{"compound": "wurtzite ZnO", "system": "arsenic atom occupying an oxygen lattice site, charge state -1, free-carrier scattering neglected, defect concentration 1 × 10²⁰ cm⁻³, directionally averaged", "method": "HSE06 (partly with r2SCAN force constants) + T-matrix and Boltzmann transport", "remark": "the same calculation in r2SCAN missed its lab check on dopants that give free carriers; the defect's scattering is probably a little low", "lattice thermal conductivity at 200 K [W/(m K)]": 44.7, "lattice thermal conductivity at 400 K [W/(m K)]": 23.5, "lattice thermal conductivity at 600 K [W/(m K)]": 15.9}
{"compound": "beta-Si3N4", "space_group": "P63/m", "system": "interstitial Fe, charge +1, 3 unpaired electrons, no free-carrier scattering, 1e20 defects/cm³, averaged over directions", "method": "PBEsol (partly with r2SCAN force constants) + T-matrix and Boltzmann transport", "remark": "the same calculation in r2SCAN missed its lab check on dopants that give free carriers; the defect's scattering is probably a little low; leaves out scattering by the defect's spin or reorientation; this method makes the pure crystal's conductivity far too high", "lattice thermal conductivity at 200 K [W/(m K)]": 175, "lattice thermal conductivity at 400 K [W/(m K)]": 83.5, "lattice thermal conductivity at 600 K [W/(m K)]": 53.9}
{"compound": "rhombohedral ZnInGaO4", "space_group": "R3m, rhombohedral", "system": "hydrogen atom occupying an oxygen lattice site, 1 × 10²⁰ cm⁻³ defects of charge +1 on oxygen sites surrounded by 1 Ga and 3 Zn, ordered structural model, phonon scattering by carriers ignored, mean over crystal directions", "method": "r2SCAN + T-matrix and Boltzmann transport", "remark": "this method missed its lab check on dopants that give free carriers; the defect's scattering is probably a little low; the real, disordered material conducts heat much less well", "lattice thermal conductivity at 200 K [W/(m K)]": 33.3, "lattice thermal conductivity at 400 K [W/(m K)]": 14.8, "lattice thermal conductivity at 600 K [W/(m K)]": 9.75}
{"compound": "3C-SiC", "space_group": "F-43m", "system": "Ni on C's site, charge +2, Ni relaxed off the site, like an interstitial beside a vacancy, no free-carrier scattering, 1e20 defects/cm³", "method": "HSE06 (partly with r2SCAN force constants) + T-matrix and Boltzmann transport", "remark": "the same calculation in r2SCAN missed its lab check on dopants that give free carriers; the defect's scattering is probably a little low; may not be converged in the phonon mesh; from a small supercell, whose images affect the defect strongly", "lattice thermal conductivity at 200 K [W/(m K)]": 238, "lattice thermal conductivity at 400 K [W/(m K)]": 146, "lattice thermal conductivity at 600 K [W/(m K)]": 109}
{"compound": "beta-Ga2O3", "space_group": "C2/m, monoclinic", "system": "yttrium atom occupying a gallium lattice site, octahedral Ga site, neutral charge state, defect concentration 1 × 10²⁰ cm⁻³, directionally averaged", "method": "PBEsol (partly with r2SCAN force constants) + T-matrix and Boltzmann transport", "remark": "the same calculation in r2SCAN missed its lab check", "lattice thermal conductivity at 200 K [W/(m K)]": 21.1, "lattice thermal conductivity at 400 K [W/(m K)]": 10.4, "lattice thermal conductivity at 600 K [W/(m K)]": 7.06}
{"compound": "zinc-blende GaP", "space_group": "F-43m", "system": "Sn on P's site, charge -1, no free-carrier scattering, 1e20 defects/cm³", "method": "PBEsol (partly with r2SCAN force constants) + T-matrix and Boltzmann transport", "remark": "the same calculation in r2SCAN missed its lab check on dopants that give free carriers; the defect's scattering is probably a little low", "lattice thermal conductivity at 200 K [W/(m K)]": 51.6, "lattice thermal conductivity at 400 K [W/(m K)]": 28.1, "lattice thermal conductivity at 600 K [W/(m K)]": 19.8}
{"compound": "c-BP", "system": "silicon atom occupying a phosphorus lattice site, net charge -1 per defect, number density 1 x 10^20/cm^3, scattering by free charge carriers excluded", "method": "PBEsol (partly with r2SCAN force constants) + T-matrix and Boltzmann transport", "remark": "the same calculation in r2SCAN missed its lab check on dopants that give free carriers; the change in the bonds probably reaches beyond the atoms calculated", "lattice thermal conductivity at 200 K [W/(m K)]": 859, "lattice thermal conductivity at 400 K [W/(m K)]": 310, "lattice thermal conductivity at 600 K [W/(m K)]": 189}
{"compound": "2H-AlN", "system": "germanium atom occupying an aluminum lattice site, charge state +1, free-carrier scattering neglected, defect concentration 1 × 10²⁰ cm⁻³, directionally averaged", "method": "HSE06 (partly with r2SCAN force constants) + T-matrix and Boltzmann transport", "remark": "the same calculation in r2SCAN missed its lab check on dopants that give free carriers; the defect's scattering is probably a little low", "lattice thermal conductivity at 200 K [W/(m K)]": 293, "lattice thermal conductivity at 400 K [W/(m K)]": 142, "lattice thermal conductivity at 600 K [W/(m K)]": 96.3}
{"compound": "zinc-blende GaAs", "space_group": "F-43m, cubic", "system": "nickel interstitial, neutral defects at 1e20 cm⁻³", "method": "PBEsol (partly with r2SCAN force constants) + T-matrix and Boltzmann transport", "remark": "the same calculation in r2SCAN missed its lab check; rough, as an atom is too loosely held to be harmonic", "lattice thermal conductivity at 200 K [W/(m K)]": 31.7, "lattice thermal conductivity at 400 K [W/(m K)]": 17.2, "lattice thermal conductivity at 600 K [W/(m K)]": 11.8}
{"compound": "zinc-blende InP", "space_group": "F-43m, cubic", "system": "tantalum atom occupying an indium lattice site, neutral charge state, spin moment 2 μB, defect density 1×10²⁰ cm⁻³", "method": "HSE06 (partly with r2SCAN force constants) + T-matrix and Boltzmann transport", "remark": "the same calculation in r2SCAN missed its lab check; leaves out scattering by the defect's spin or reorientation; from a small supercell, whose images affect the defect strongly", "lattice thermal conductivity at 200 K [W/(m K)]": 64.3, "lattice thermal conductivity at 400 K [W/(m K)]": 33.9, "lattice thermal conductivity at 600 K [W/(m K)]": 22.0}
{"compound": "bixbyite In2O3", "space_group": "Ia-3, cubic", "system": "calcium atom occupying an indium lattice site, 1 × 10²⁰ cm⁻³ defects in the -1 charge state on C2 indium sites, excluding phonon scattering by free carriers", "method": "HSE06 (partly with r2SCAN force constants) + T-matrix and Boltzmann transport", "remark": "the same calculation in r2SCAN missed its lab check on dopants that give free carriers; the defect's scattering is probably a little low", "lattice thermal conductivity at 200 K [W/(m K)]": 20.6, "lattice thermal conductivity at 400 K [W/(m K)]": 8.98, "lattice thermal conductivity at 600 K [W/(m K)]": 6.06}
{"compound": "C", "space_group": "Fd-3m", "system": "Cl on C's site, charge -1, 2 unpaired electrons, no free-carrier scattering, 1e20 defects/cm³", "method": "r2SCAN + T-matrix and Boltzmann transport", "remark": "this method missed its lab check on dopants that give free carriers; leaves out scattering by the defect's spin or reorientation", "lattice thermal conductivity at 200 K [W/(m K)]": 1160, "lattice thermal conductivity at 400 K [W/(m K)]": 450, "lattice thermal conductivity at 600 K [W/(m K)]": 372}